Simulation summary

hexagonal NbCu (No. 187) by LDA (remark: without LO-TO splitting) → top optical phonon 237 cm⁻¹
trigonal TiSiC2 (No. 156) by PBEsol → elastic constant C13 114.6 GPa, elastic constant C33 331.7 GPa, elastic constant C44 42.80 GPa, Poisson's ratio (Hill average) 0.325, longitudinal speed of sound in a polycrystal 9.004 km/s, transverse speed of sound in a polycrystal 4.589 km/s